DFT results

formula  system  theory  remark  initial-state O 1s binding energy relative to the average for oxygen in the defect-free film [eV]  defect-induced initial-state shift in the O 1s binding energy of the same atom [eV]
amorphous InGaZnO4 of low density (5.53 g/cm³)  O atom (bonded to 2 In and 1 Ga; 2.95 Å from the defect) at interstitial H (charge -1; as H on metal; nearest metals In at 1.9 Å, In at 2.0 Å, Zn at 2.2 Å, Ga at 3.2 Å and Zn at 3.3 Å)  r2SCAN meta-GGA  not checked against measurements; a learned potential made the glass; usually not the lowest form at this charge; without the cell's charged background, about 0.2 eV higher per unit of positive charge; with the core hole its sign may differ  0.63  -0.18